First-principles data

HSE06 predicts that Mg2Sc3Ag in P4/mmm has a computed energy gap of 0.00 eV.
LDA gives Ta substituting for Ti in C40 TiSi2 in P6222 (11.1% Ta) a D(E) averaged from about 0.4 eV below to about 0.4 eV above E_F of 0.381 states/eV per atom.